First-principles data

LaTh2FeSb6 in C222 / r2SCAN / total magnetic moment per atom 0.0 μB/atom
Cs2NiO2(O2) in C2/c / r2SCAN+U / total magnetic moment per atom 0.3 μB/atom